We ran transition-state theory on optB88-vdW//r2SCAN+rVV10 (no better than guessing on published processes) on the initial uptake of (2,4-dimethylpentadienyl)(ethylcyclopentadienyl)ruthenium after the inhibitor bis(dimethylamino)dimethylsilane (100 Pa; a layer with a one-molecule gap in each cell wherever it stays) on bare (100)-oriented TiN relative to amorphous Si₃N₄ with surface group densities of 4.3 nm⁻² for NH₂ and 4.3 nm⁻² for NH (under 10 Pa of precursor) (remark: r2SCAN+rVV10 missed its lab check on sticking probabilities; first steps on ideal surfaces, not a film's selectivity; one patch of a glass that a learned potential made; the limits are for a further step that takes 1 s or no time; the slab has a lower form; this approach missed its lab check on selectivity; uptake on Si3N4 may be too low; uptake on TiN(100) is rough) and found that its lower-bound log₁₀ uptake-rate ratio, TiN(100)/Si₃N₄, at 150 °C is -13.3, its lower-bound log₁₀ uptake-rate ratio, TiN(100)/Si₃N₄, at 350 °C is 1.1, its upper-bound log10 uptake-rate ratio TiN(100)/Si₃N₄ at 150 °C is -5.3 and its upper-bound log10 uptake-rate ratio TiN(100)/Si₃N₄ at 350 °C is 4.6.